First-principles data

formula & symmetry & case & theory & remark & result & measured \\
\hline
intermetallic CoPd & Pm & under +4.5% shear between [001] and [010] & DFT (PBEsol) & - & theoretical band gap Eg 0.00 eV & unstrained Pd0.5Co0.5 (alloy): band gap 0 eV (metallic, no gap) \\
ordered Cs0.5K0.5CaSb & Pmmm & - & DFT (PBEsol) & - & atomic volume 44.2 Å³/atom & - \\
tungsten titanium oxide WTiO4 & I-4m2 & at 5 GPa & DFT (PBE) & - & DOS within ~0.2 eV of EF 0.280 states/eV per atom & - \\
intermetallic MnCoPdNi & Pmm2 & - & WC & - & magnetic moment per atom 1.53 μB per atom & - \\
ordered Cd0.25Zn0.75S & P3m1 & - & DFT (PBE) & - & hole effective mass mh* harmonically averaged over directions 0.489 m_0 & - \\
ScHF2 & P4/mmm & - & r2SCAN meta-GGA & doubtful & hole effective mass mh* harmonically averaged over directions 0.695 m_0 & - \\
Mg2Zn3S4Se & R3m & - & DFT (PBE) & - & atomic volume 22.0 Å³/atom & - \\
In3AlGa2P3As3 & P31m & -0.5% biaxial strain in the (0001) plane & DFT (PBE) & - & total energy per atom referenced to zero strain 0.514 meV per atom; mean in-plane stress σ∥ (positive = tensile) -0.656 GPa & - \\